Formula  Space group  Method  Result
Ag2Na2Se4U  C2/m  r2SCAN  E_above_hull 20 meV/atom; cohesive energy E$_c$ 3.68 eV atom⁻¹; volumetric mass density 6.03 g/cm3
AuAsTe  Pca21  r2SCAN+rVV10 shifted to the HSE06 gap  calculated absorption onset relative to the band gap 0.30 eV; direct absorption onset at α = 10 μm⁻¹ 1.41 eV; α$_{dir}$(589 nm) 71 per μm; ideal solar cell efficiency for a 0.5 μm thick absorber with direct absorption only 18.5 %
LiMnO(AsO4)  P-1  r2SCAN+U  elastic constant C$_{44}$ 89.0 GPa; elastic constant C$_{55}$ 80.5 GPa; elastic constant C$_{66}$ 51.1 GPa; elastic constant C$_{14}$ 11.5 GPa; elastic constant C$_{15}$ 20.3 GPa; elastic constant C$_{16}$ -29.6 GPa
monoclinic SrFe$_2$O$_4$  P2$_1$/c, #14  r2SCAN+U  elastic constant C$_{44}$ 32.8 GPa; elastic constant C$_{55}$ 28.9 GPa; elastic constant C$_{66}$ 28.4 GPa; elastic constant C$_{15}$ -4.6 GPa; elastic constant C$_{25}$ -3.0 GPa; elastic constant C$_{35}$ -8.0 GPa
Sr2Au4ZnGe3  P-4m2  r2SCAN  density of electronic states at ε$_F$ 0.42 per eV per atom
Fe3S  I-4  r2SCAN  density of electronic states at ε$_F$ 0.35 per eV per atom
orthorhombic SrCa$_2$Cu  Cmcm, #63  r2SCAN  L* (CIELAB colour) 88; color coordinate a* -4; CIE b* 13; CIE 1976 a,b chroma 13
orthorhombic Ca$_7$Ga$_3$N$_2$  Cmmm, #65  r2SCAN  shear modulus 35.5 GPa; Young's modulus E 85.7 GPa; Poisson's ratio ν 0.21; volumetric mass density 3.11 g/cm3; bulk modulus (K) 48.4 GPa; universal elastic anisotropy (A$_U$) 0.22